First-principles data

Cs2SiS3 (space group C2/m) / DFT (r2SCAN) / shear modulus 7 GPa / Young's modulus 19 GPa
AgTa3O8 (space group Ibam) / DFT (r2SCAN) / density 9.70 g/cm³ / energy above competing phases 10 meV/atom / cohesive energy 6.85 eV/atom